clean (2 × 1) Si(001) surface, band of the antisymmetric Si-H stretch of SiH2 bonded to Si (one mode per cell) at the reacting site after the step Si2H6(g) → Si2H5* + H* (at the two atoms of one dimer (bare Si and bare Si)), lateral cell size 2.4 nm² by rev-vdW-DF2 (remark: not checked against measurements; the product may have lower forms) → absolute IR intensity A per cell (E-field perpendicular to the surface) 43 km/mol
α-cristobalite SiO2(101) with 4.9 single silanols per nm², band of the antisymmetric C-H stretch of CH2 bonded to C and Si (mixed with the antisymmetric C-H stretch of CH2 bonded to two C; one mode per cell) at the reacting site after the step O-H* + Si(nPr)Cl3 → O-Si(nPr)Cl2* + HCl, 1.6 nm² cell by r2SCAN+rVV10 (remark: not checked against measurements; the product may have lower forms) → absolute IR intensity A per cell (E-field perpendicular to the surface) 0.5 km/mol